DFT results

Task: estimate the PBEsol result for a sheet of Al4Ga2Se5S (remark: doubtful: the cell and its end members may not have kept one structure).
Answer: energy of mixing from Al6Se5S and Ga6Se5S as such sheets -9.022 meV/atom